Task: estimate the r2SCAN result for Si: silicon with 3 B added and 4 Si removed, in charge state −2, structure 44e415.
Answer: E − E_initial -2.83 eV